DFT results

Task: estimate the r2SCAN result for Rb<sub>2</sub>K<sub>2</sub>V<sub>2</sub>O<sub>7</sub> [#12].
Answer: average net Bader charge per Rb atom 0.87 e, average net Bader charge per K atom 0.88 e, average net Bader charge per V atom 2.22 e and average net Bader charge per O atom -1.13 e